Calculated properties

r2SCAN with HSE06 band edges run on IrAs3 in Im-3, S on As's site finished: (-1/0) level relative to the valence band maximum = 0.09 eV, (-1/0) level's depth below the conduction band minimum = 0.67 eV
r2SCAN with HSE06 band edges run on YAM (Al₂Y₄O₉), Co-for-Y substitution (CoY), site multiplicity 4, Wyckoff letter e, coordinates 0.28 0.09 0.81 finished: (+1/+2) level relative to the valence band maximum = 0.82 eV, (+1/+2) level's depth below the conduction band minimum = 5.30 eV, (0/+1) level relative to the valence band maximum = 1.39 eV, (0/+1) level's depth below the conduction band minimum = 4.74 eV, (-1/0) level relative to the valence band maximum = 2.81 eV, (-1/0) level's depth below the conduction band minimum = 3.32 eV
r2SCAN with HSE06 band edges run on matlockite-type NdOCl, Nd self-interstitial (Ndᵢ) (remark: 4f levels left out) finished: (+2/+3) level relative to the valence band maximum = 3.60 eV, (+2/+3) level's depth below the conduction band minimum = 2.46 eV, (+1/+2) level relative to the valence band maximum = 3.84 eV, (+1/+2) level's depth below the conduction band minimum = 2.23 eV, (0/+1) level relative to the valence band maximum = 4.88 eV, (0/+1) level's depth below the conduction band minimum = 1.18 eV
DFT-HSE06 run on Zr₃Ca₂O₈ in No. 12, Ce-for-Ca substitution (CeCa) (remark: further charges may be stable) finished: (+1/+2) level relative to the valence band maximum = 2.29 eV, (+1/+2) level's depth below the conduction band minimum = 3.10 eV
DFT-HSE06 run on Sc₂Te₃ in No. 70, Zr-for-Sc substitution (ZrSc), at (x, y, z) = (0.12, 0.12, 0.04), Wyckoff 16g finished: (0/+1) level relative to the valence band maximum = 0.61 eV, (0/+1) level's depth below the conduction band minimum = 0.00 eV
r2SCAN+rVV10 with HSE06 band edges run on Pr₃Rb₃P₄S₁₆ in No. 2, S monovacancy (VS), Wyckoff site 2i, x = 0.27, y = 0.08, z = 0.7 (remark: further charges may be stable; 4f levels left out) finished: (+1/+2) level relative to the valence band maximum = 0.38 eV, (+1/+2) level's depth below the conduction band minimum = 2.89 eV, (0/+1) level relative to the valence band maximum = 0.87 eV, (0/+1) level's depth below the conduction band minimum = 2.40 eV
r2SCAN with HSE06 band edges run on Ta₂Ca₄O₉ in No. 14, H interstitial defect (Hᵢ) finished: (-1/+1) level relative to the valence band maximum = 4.24 eV, (-1/+1) level's depth below the conduction band minimum = 1.34 eV
DFT-HSE06 run on cubic Sc2O3 in Ia-3, vacancy of O next to a vacancy of O finished: (0/+1) level relative to the valence band maximum = 4.41 eV, (0/+1) level's depth below the conduction band minimum = 1.29 eV, (-1/0) level relative to the valence band maximum = 5.26 eV, (-1/0) level's depth below the conduction band minimum = 0.43 eV
DFT-HSE06 run on AlInCu₂Se₄ in No. 82, Al monovacancy (VAl) finished: (-2/-1) level relative to the valence band maximum = 0.79 eV, (-2/-1) level's depth below the conduction band minimum = 0.68 eV, (-3/-2) level relative to the valence band maximum = 1.18 eV, (-3/-2) level's depth below the conduction band minimum = 0.28 eV
DFT-HSE06 run on Sr2InTaO6 in C2/m, Ta vacancy finished: (-5/-3) level relative to the valence band maximum = 2.33 eV, (-5/-3) level's depth below the conduction band minimum = 3.39 eV
r2SCAN+rVV10 with HSE06 band edges run on guanajuatite (Bi₂Se₃), Sn-for-Bi substitution (SnBi), 4c site (0.01, 0.25, 0.17) (remark: further charges may be stable) finished: (-1/+1) level relative to the valence band maximum = 0.61 eV, (-1/+1) level's depth below the conduction band minimum = 0.92 eV
DFT-HSE06 run on t-ZrO₂, Nb-for-Zr substitution (NbZr) finished: (0/+1) level relative to the valence band maximum = 3.89 eV, (0/+1) level's depth below the conduction band minimum = 1.83 eV, (-1/0) level relative to the valence band maximum = 4.45 eV, (-1/0) level's depth below the conduction band minimum = 1.27 eV